## amorphous germanium-selenium-sulfur (9 at.% Ge, 75 at.% Se and 16 at.% S)
r2SCAN+rVV10 results
remark: a learned potential made the glass
density: 3.89 g/cm³

## amorphous Hf72Si28 oxide
r2SCAN+rVV10 results
remark: a learned potential made the glass
density: 7.382 g/cm³
Young's modulus: 113.801 GPa
mean coordination of the cations: 5.705
mean bond length: 2.012 Å
formation energy: -3.489 eV/atom

## iron-cobalt-boron metallic glass (44 at.% Fe, 37 at.% Co and 19 at.% B)
r2SCAN results
remark: a learned potential made the glass
density: 7.821 g/cm³
mean coordination: 12.305
mean bond length: 2.449 Å
formation energy: 0.005 eV/atom

## amorphous Ga74Sn26 oxide
r2SCAN+rVV10 results
remark: a learned potential made the glass
density: 5.74 g/cm³

## a-Si19.2P8.8Al4.6O67.4
r2SCAN+rVV10 results
remark: a learned potential made the glass
density: 2.36 g/cm³

## zirconium-tantalum metallic glass (66 at.% Zr and 34 at.% Ta)
r2SCAN results
remark: a learned potential made the glass; some cells are partly ordered
density: 9.35 g/cm³

## a-Al29.9Hf8.4O61.7
r2SCAN+rVV10 results
remark: a learned potential made the glass
density: 4.89 g/cm³

## a-Hf28.9Sr9.1O52.1N9.9
r2SCAN+rVV10 results
remark: a learned potential made the glass
density: 8.273 g/cm³
Young's modulus: 117.265 GPa
mean coordination of the cations: 6.153
mean bond length: 2.239 Å
formation energy: -3.302 eV/atom

## amorphous gallium-germanium-selenium (17 at.% Ga, 28 at.% Ge and 55 at.% Se)
r2SCAN+rVV10 results
remark: a learned potential made the glass
density: 4.75 g/cm³

## amorphous Ge25Ga19Se46Te10
r2SCAN+rVV10 results
remark: a learned potential made the glass
density: 4.87 g/cm³

## a-IGZO (In:Ga:Zn = 46:27:27)
r2SCAN+rVV10 results
remark: a learned potential made the glass
density: 6.19 g/cm³

## a-ITZO (Sn:Zn:In = 54:37:9)
r2SCAN+rVV10 results
remark: a learned potential made the glass
density: 6.393 g/cm³
Young's modulus: 122.615 GPa
mean coordination of the cations: 5.356
mean bond length: 2.058 Å
formation energy: -1.716 eV/atom

## a-SiTe4
a learned potential results
density: 4.861 g/cm³
number density: 27.181 atoms/nm³
mean coordination: 2.525

## amorphous silicon-tellurium (11 at.% Si and 89 at.% Te)
r2SCAN+rVV10 results
remark: a learned potential made the glass
density: 5.333 g/cm³
Young's modulus: 18.509 GPa
mean coordination: 2.407
mean bond length: 2.741 Å
formation energy: 0.093 eV/atom

## amorphous Al50Ti32Ta18 oxide
r2SCAN+rVV10 results
remark: a learned potential made the glass
density: 4.590 g/cm³
Young's modulus: 130.972 GPa
mean coordination of the cations: 5.156
mean bond length: 1.890 Å
formation energy: -3.196 eV/atom

## a-Al32.7Si3.8Ta1.9O61.5
r2SCAN+rVV10 results
remark: a learned potential made the glass
density: 3.487 g/cm³
Young's modulus: 135.566 GPa
mean coordination of the cations: 4.615
mean bond length: 1.806 Å
formation energy: -3.172 eV/atom